Computed values

Compound, Space group, System, Method, Remark, Result
amorphous SiO2 with 4.1 OH per nm², -, "reaction [C4H9O3P]H* + RuCp2 → [C4H9O3P]Ru(C5H5)* + CpH (RuCp2 = bis(cyclopentadienyl)ruthenium) at a full inhibitor layer of butylphosphonic acid (bound by BuPO3H2 + OH* → PC4H10O3* + H2O; 3.4 per nm²), less one molecule per cell,, 1.45 nm² cell, gas at 10 Pa", transition-state theory on ωB97M-V//r2SCAN+rVV10, not checked against measurements; one patch of a glass that a learned potential made; the slab has a lower form; with estimated vibrations, "Arrhenius activation energy of the surface reaction starting from the adsorbed state at 250 °C 2.36 eV; log k (base 10, k in s⁻¹) for the surface reaction from the adsorbed state at 250 °C -11.1; log10 of the rate constant of the reverse reaction in s⁻¹ at 250 °C 1.0; Arrhenius desorption energy E_des of the gaseous product, T = 250 °C 1.44 eV; log10 of the rate coefficient for desorption of the gaseous product in s⁻¹ at 250 °C 4.1; log10 of the reaction probability at 250 °C -18.4"
clean Ru(0001), -, "O atom (bonded to C, and to 2 Ru of the surface) of intact adsorbed benzaldehyde, coverage = 0.99/nm2", r2SCAN ΔSCF on r2SCAN+rVV10 geometries, "its lab check passed, but had no case like this", "binding energy of the O 1s photoemission line (zero at the Fermi level, calibrated using one measured line) 530.50 eV"
HCHO* → HCO* + H* on Cu(111), -, -, rev-vdW-DF2, not checked against measurements, ΔE of reaction with adsorbates at infinite separation 0.26 eV
antipolar Pbca polymorph of Hf0.5Zr0.5O2 co-substituted with yttrium (3.12% of metal sites) and gadolinium (3.12% of metal sites) and compensated by oxygen vacancies (1.56% of oxygen sites), -, "stress-free, Hf15Zr15YGdO63 SQS supercell, one configuration", r²SCAN, not checked against measurements, energy relative to the polar o-phase (Pca2_1) -9.2 meV per formula unit
GaP, P63mc, I2 stacking fault on (0001), r²SCAN, -, "dilatation normal to the fault plane -0.034 Å; −eΔφ across the fault, going toward the cation face (φ = electrostatic potential) 0.007 eV"
gaseous CH3C(CH2)NCCH2, -, -, PBE0-D3(BJ), -, shortest C–H bond 1.080 Å; r_max(C–H) 1.09 Å; shortest C-C distance 1.310 Å; maximum C-C bond length 1.49 Å; shortest C–N bond 1.220 Å; r_max(C–N) 1.41 Å
bare Mo(110), -, "HfCl4 adsorbed on a full inhibitor layer of pyridine (bound by pyridine → C5H4N* + ½ H2; 4.6 per nm²), 1.54 nm² cell", rev-vdW-DF2//r2SCAN+rVV10, not checked against measurements, E_ads of the molecule (negative = bound) -0.30 eV
Al8Mo3, "C2/m, monoclinic", "Al_{i}, lattice parameter β = 101 deg", r²SCAN, a host atom left its site as it relaxed; another form has nearly the same energy, point-defect relaxation volume from a 220-site supercell calculation 23.3 Å^3; minimum interatomic distance between the defect atom and Al 2.30 Å
the gas-phase reaction Hf(MeCp)(NMe2)3 → Hf(MeCp)H(NMe2)2 + MeN=CH2, -, -, PBE0-D3(BJ), not checked against measurements, "one-step enthalpy of the transition state relative to the reactants at 298 K 200.1 kJ/mol; ΔS‡ (298 K, 1 bar), one step -25 J/(mol K)"
"aqueous conversion of [NbO(C4H4O6)(OH)2]⁻ (distorted octahedral, singlet, ligand bound by 1 alcohol OH and 2 carboxyl O, protonated at alcohol O and coordinated alcohol O) to [NbO(C4H4O6)(OH)2]⁻ (octahedral, singlet, ligand bound by 1 alcohol O and 2 carboxyl O, protonated at alcohol O and carboxyl O)", -, "ligand, in any protonation state: L-tartrate", ωB97M-V/SMD//B3LYP-D4 with no outer waters, not checked against measurements, standard-state Gibbs free energy change (25 °C) 0.0 kJ/mol
the gas-phase dissociative electron attachment e⁻ + Co(MeCp)(CO) → Co(MeCp)⁻ + CO, -, -, r2SCAN-D4//ωB97X-D3(BJ), not checked against measurements, thermochemical reaction threshold ΔE(0 K) 1.69 eV
"P42/nmc-phase ZrO2 whose cation sites are 3.12% Be and whose O sites are 1.56% vacant, the vacancies compensating the dopant", -, "stress-free, Zr31BeO63 SQS supercell, one configuration", DFT-LDA, "the same calculation in r2SCAN+rVV10 missed its lab check; the cell is held, and may deform if free", "average clamped static dielectric constant 37.5; ε_min^S (static, smallest principal value) 22.4; ε2^S (static, ε1^S ≤ ε2^S ≤ ε3^S, principal values) 43.5; highest principal component of the static clamped-strain permittivity 46.6"
the reaction 3 MoBr4(g) + SiCl4(g) + 8 H2(g) → Mo3Si(s) + 12 HBr(g) + 4 HCl(g), -, -, RPBE//rev-vdW-DF2, "this method missed its lab check, putting depositions too far uphill", reaction energy from total electronic energies 4.63 eV; reaction free energy at 200 °C with each gas at 1 bar 1.91 eV; reaction free energy at 300 °C with each gas at 1 bar 1.37 eV; reaction free energy at 400 °C with each gas at 1 bar 0.85 eV
amorphous InGaZnO4 of low density (5.53 g/cm³), -, "O atom (bonded to 3 In; 3.34 Å from the defect) at interstitial H (charge -1; as a hydroxyl; nearest metals Ga at 2.3 Å, Zn at 2.6 Å, In at 2.8 Å, In at 2.8 Å and Zn at 2.9 Å)", HSE06 on r2SCAN geometries, "such values missed their lab check; a learned potential made the glass; it may ionize in a larger cell; metals trap two of the electrons, and in HSE06 such forms are almost never as stable as charge +1; includes a lasting rearrangement of the glass", ¹⁷O quadrupolar coupling constant C_Q 4.15 MHz
Ca3Rh8B6, "Fmmm, orthorhombic", "relaxed using the r2SCAN functional, a the shortest axis and c the longest", r2SCAN+SOC + Boltzmann transport with a constant mean free path, the same calculation in r2SCAN missed its lab check, low-field Hall coefficient R0 for H ∥ a at T = 295 K 8.14 ×10⁻¹⁰ m³/C; initial slope dρ_H/dB of the ordinary Hall resistivity for B ∥ b at 295 K (negative if electron-like) 1.02 ×10⁻¹⁰ m³/C; initial slope dρ_H/dB of the ordinary Hall resistivity at 295 K for B ∥ c (negative if electron-like) 1.39 ×10⁻¹⁰ m³/C; direction-averaged ordinary low-field Hall coefficient RH at 295 K (negative for electrons) 3.52 ×10⁻¹⁰ m³/C
monoclinic hafnium oxide, "P21/c, monoclinic", Cu_{Hf}, r2SCAN with HSE06 band edges, this method missed its lab check on levels, "ZPL position for electron capture by a center of charge -1 3.78 eV; lattice reorganization energy λ (e⁻ capture, initial q = -1) 0.98 eV; mean phonon energy of the q → q − 1 electron-capture transition with q = -1 51 meV; classical energy barrier to non-radiative electron capture by the defect in charge state -1 1.99 eV; emission bandwidth at 300 K for electron capture by a center of charge -1 0.60 eV"
O-vacancy defect near the interface of an amorphous HfO2 film on amorphous InGaZn4O7, -, "5.1 Å from interface 2 in a-InGaZn4O7, coordinated by 2 Ga and 2 Zn", HSE, one site in one model; the defect moves or rebonds away from this site, total spin magnetic moment (q = +2) 0.00 μB; minimum Ga-Zn distance across the vacancy (q = +2) 2.98 Å
a shorted capacitor of polar (Pca21) ZrO2 (001) between C-ended TaC(111) electrodes, -, "8 cation planes thick, rock-salt TaC strained to fit the film, abrupt single-domain model, polarization counted from cubic fluorite", PBEsol on r2SCAN+rVV10 geometries, not checked against measurements; an electrode reconstructed, internal electric field along the film normal (positive along the polarization) 0.1 MV/cm
inward diffusion of F at the Si-terminated tetragonal MoSi2(112) surface, -, "1.2 F atoms/nm², from its most stable site up to 2.15 Å deep to that 2.15 to 4.3 Å deep", RPBE + harmonic transition-state theory on rescaled rev-vdW-DF2 geometries and vibrations, not checked against measurements; a host atom moved far off its site, common logarithm of the first-order rate constant (s⁻¹) at 200 °C -17.4; common logarithm of the first-order rate constant (s⁻¹) at 300 °C -12.1; common logarithm of the first-order rate constant (s⁻¹) at 400 °C -8.4
amorphous WO3 with 4.1 × 10¹⁴ OH/cm² (model of W native oxide), -, "reaction Ru(tmm)(CO)3 → Ru(tmm)(CO)2* + CO (Ru(tmm)(CO)3 = tricarbonyl(trimethylenemethane)ruthenium), A = 1.46 nm² per cell", rev-vdW-DF2//r2SCAN+rVV10, not checked against measurements; one patch of a glass that a learned potential made, "reaction energy from the separated reactants to the adsorbed products 0.72 eV; overall reaction energy, separated reactants to separated products 0.80 eV; E_des of the gaseous product 0.08 eV"
clean W(110), -, "ordered monolayer of the alkyne C8H6 (R-C≡CH → RCC* + ½ H2, R = phenyl), packing density 3.54 molecules/nm², 1 per supercell", optB88-vdW on rev-vdW-DF2 geometries, this kind of calculation missed its lab check; such changes were mostly too negative; noisy by about 0.05 eV, work function shift ΔΦ on coating -0.93 eV
pseudomorphic Ge on Si(001), -, model's 20 Ge atoms bonded to two Ge and two Si in the Ge in a stack, PBEsol on HSE06 geometries, atoms' shifts narrowly missed their lab check; one small model of the interface, "average initial-state Ge 2p core-level shift relative to the mean binding energy inside the germanium -0.03 eV; initial-state Ge 2p XPS shift (minimum, referenced to the average peak position inside the Ge) -0.03 eV; max. initial-state Ge 2p BE shift (vs. mean BE in the Ge interior) -0.03 eV"
CuAl, "C2/m, monoclinic", "Ni_{Al}, Al(2d) site, cell angle β = 125°", RPBE + defect scattering theory, not checked against measurements, "average residual resistivity per at.% over crystal directions, dilute limit 6.22 μΩ cm per at.%"
SrPt3Al2, "P6/mmm, hexagonal", -, GGA-PBEsol, not checked against measurements; the lattice has imaginary phonons at 295 K in one or more functionals, "total Fermi surface area, summed over both spins 19.7 Å⁻²; vF (Fermi-surface average) 9.68 ×10⁵ m/s; Fermi-level DOS per atom 0.262 states/(eV atom)"